Calculated properties

With r²SCAN, we obtain for N at the Σ3 (111)[1-10] symmetric tilt grain boundary in bcc Mo (one solute atom per 0.69 nm²) (remark: not checked against measurements) a surface segregation energy from an interstitial site in bulk Mo, solute at its most stable site on either fracture surface (negative if bound) of -2.21 eV.
Calculations on Mg on Ge's site in zinc-blende GeSi (F-43m) with r2SCAN with HSE06 band edges yield a lowest thermodynamically stable charge state of -2 e.
With optB88-vdW//rev-vdW-DF2, we obtain for the reaction Hf(N(CH3)2)2(NH2)* → Hf(N(CH3)2)(NH2)* + N(CH3)2* on Hf/N-terminated HfN(100) (remark: the same calculation in rev-vdW-DF2 missed its lab check; the program warned about an electronic state) a reaction barrier measured from the adsorbed reactant of 0.76 eV.
Calculations on an O atom (bonded to 2 In, 1 Ga and 1 Zn at 1.83 to 2.47 Å) in amorphous phase of In-Ga-Zn-O with 2:2:1 cation stoichiometry (pristine, quenched model 8) with r2SCAN with semicore states (remark: such values missed their lab check; a learned potential made the glass) yield a ¹⁷O quadrupolar coupling constant C_Q of 4.12 MHz.
Calculations on the reaction CH2* → CH* + H* on Mo/Si-terminated tetragonal MoSi2(110) with RPBE//rev-vdW-DF2 (remark: not checked against measurements) yield a reaction energy at infinite separation of the adsorbed species of -0.41 eV.
Calculations on the gas-phase dissociative ionization e⁻ + AsH2(SiMe3) → AsH(SiMe3) + H⁺ + 2 e⁻ with ωB97M-V//ωB97X-D3(BJ) (remark: not checked against measurements) yield a reaction threshold energy from thermochemistry at 0 K of 16.55 eV.
Calculations on polar Pca2₁ orthorhombic HfO₂ ((101)-oriented layer strained biaxially by -3%, whole-crystal polarization flip where former spacer layers turn polar and former polar layers turn into spacers) with r²SCAN (remark: not checked against measurements) yield a ferroelectric switching energy barrier of 22.2 meV per formula unit and a ferroelectric polarization Ps along c, half of the total reversal 2P_s of 57.5 μC/cm2.
With r2SCAN+rVV10, we obtain for an O vacancy near the interface of amorphous HfO₂ on one-layer WSe₂ (2.0 Å into the amorphous HfO2 from interface 1, total charge +1, reaction: H in the O vacancy → the vacancy + H on a nearby anion) (remark: one path at one site in one model; not checked against measurements) an activation energy of the forward reaction of 2.70 eV, a reverse reaction barrier of 0.41 eV and an EFS − EIS of 2.29 eV.
With HSE06 at r2SCAN's lattice, we obtain for Cl on C's site next to Si on C's site in 4H-SiC (P63mc) (4H polytype, charge +1, Cs symmetry, local vibrational mode: the 3rd highest of 3, mainly a stretch of Si-Si, in a phonon gap) (remark: its lab check passed, but had no case like this; the structure may be metastable in r2SCAN) a harmonic wavenumber ν̃ of 642 cm^-1.
Calculations on the bimolecular gas-phase abstraction step H + Ga(C₂H₅)₃ → Ga(CH₃CH)(C₂H₅)₂ + H₂ with ωB97M-V//ωB97X-D3(BJ) yield a reaction enthalpy ΔHr (298 K) of -40.1 kJ mol⁻¹, a ΔrG(100 °C, 1 bar) of -50.2 kJ mol⁻¹, a ΔrG(200 °C, 1 bar) of -53.2 kJ mol⁻¹, a ΔrG(300 °C, 1 bar) of -56.3 kJ mol⁻¹ and a ΔrG(400 °C, 1 bar) of -59.4 kJ mol⁻¹.
With r2SCAN+rVV10//rev-vdW-DF2, we obtain for *Al(CH₃)₃ → *Al(CH₃)₂ + *CH₃ on the Al-terminated (110) facet of Al₃Ti (remark: the same calculation in rev-vdW-DF2 missed its lab check; no saddle, as the path falls straight to the products; further bonds break past the saddle) an energy of the highest point on the proposed path relative to the adsorbed reactant of 0.05 eV and an apparent activation energy along the proposed path, relative to the reactant in the gas phase of -1.07 eV.
With PW6B95-D3(BJ)//ωB97X-D3(BJ), we obtain for the gas-phase oxidative addition MoCp2 + CH4 → MoH(CH3)Cp2 (remark: the same calculation in ωB97M-V missed its lab check on activation energies) an activation enthalpy at 298 K relative to the separated reactants on the singlet surface of 50.9 kJ mol⁻¹.
Calculations on a subsurface Cl interstitial in NiSi(111) (Ni/Si termination) (axes b < a < c, 1.3 Cl atoms/nm², most stable site 2.15 to 4.3 Å deep) with rev-vdW-DF2 (remark: a whole plane shifted sideways, so it may depend on the slab's size; metastable, as a structure with a displaced host atom lies over 1 eV lower) yield a max. host atom displacement of 1.25 Å and a host-lattice strain energy of 5.16 eV.
With r2SCAN+rVV10, we obtain for the etch step *CuF + *F → CuF2(g) (the Cu is an adatom, and takes F from the terrace) on Cu(111) with its terrace covered by 1.1 F per nm² (0.88 nm² surface cell) (remark: not checked against measurements; a higher saddle may lie on the way) a reaction barrier of 0.26 eV and a barrier for the reverse step, starting from the adsorbed products of 0.58 eV.
Calculations on perovskite-type CaTiO₃ (biaxially strained (001) film, ε = 0%, Pnma structure, apc ≤ bpc, single domain, clamped (constant strain), T = 0 K) with GGA-PBEsol (remark: the same calculation in r2SCAN+rVV10 missed its lab check; a very soft mode makes the permittivity uncertain normal to the film; functionals disagree over twofold along one direction; r2SCAN+rVV10 overestimates undoped CaTiO3's permittivity) yield a mean static relative permittivity of 1100, a through-thickness static relative permittivity of 1360, a static relative permittivity along the a axis of 890, a static permittivity εb of 1060 and a c-axis static dielectric constant of 1350.
Calculations on an O vacancy (charge +1; the missing O was bonded to 1 Ga and 2 Zn; nearest metals Ga at 1.8 Å, Zn at 2.0 Å, Zn at 2.7 Å, Zn at 2.8 Å and Zn at 2.8 Å) in amorphous gallium-zinc oxide (1:5 Ga:Zn) with LAK on r2SCAN geometries (remark: not checked against measurements; a learned potential made the glass; this form is never the stable one in HSE06) yield a standard deviation of the complete electron paramagnetic resonance line shape from hyperfine coupling to indium, gallium and hydrogen nuclei of 75.7 mT, a square root of the second central moment of the full EPR spectrum due to In, Ga and H hyperfine interactions without the nucleus contributing most of 1.0 mT and a fractional spin participation ratio in a supercell of approximately 150 atoms of 0.045.